PET-MAD-S 1.6 (machine-learned potential) gives PbGe2Br6 (C2/m) a shear modulus (Hill average) of 2.22 GPa, a Young's modulus (Hill average) of 5.41 GPa, a Poisson's ratio (Hill average) of 0.220, a longitudinal speed of sound in a polycrystal of 1.372 km/s, a transverse speed of sound in a polycrystal of 0.823 km/s and an elastic Debye temperature of 75.17 K.
DFT (LDA) predicts that AgInSn (Ima2) has a volume of 22 Å³/atom.
AM05 predicts that CdGa3 (P4/mmm) has a computed band gap of 0.0 eV.
DFT-PBEsol gives LiAlS2O8 (C2/m) a bulk modulus of 40 GPa.
optB86b-vdW gives Mg5InGa (P4/mmm) a volume of 23 Å³/atom.
DFT-PBEsol predicts that Ti2Co3Al (R-3m) (constrained to the Sc2Co3Al lattice) has a density of states within about 0.2 eV of the Fermi level of 0.995 states/eV per atom.
rVV10 gives TiPtS2Se2 (P3m1) (-3% uniaxial strain along [1-100]) a volume of 21 Å³/atom.
r2SCAN+D3(BJ) gives ZrPtSSe3 (P3m1) (+2.25% biaxial strain in the (0001) plane) a volume of 23 Å³/atom.
hybrid DFT (HSE06) gives Hf2Zn2Sn (Cmmm) a bulk modulus of 113 GPa.
PET-OMAD-S+D3(BJ) (machine-learned potential) predicts that CaAg2Se2 (P-3m1) has a shear modulus (Hill average) of 23.06 GPa, a Young's modulus (Hill average) of 62.00 GPa, an elastic constant C11 of 103.1 GPa, an elastic constant C12 of 56.58 GPa, an elastic constant C13 of 48.21 GPa and an elastic constant C33 of 88.59 GPa.
mBEEF gives Ir4Sb4TeSe3 (R3) a hole mass (harmonic mean over directions) of 0.339 m_e.
DFT-PBEsol predicts that Sc2TeS (R-3m) (remark: without LO-TO splitting) has a highest zone-center phonon frequency of 352 cm-1.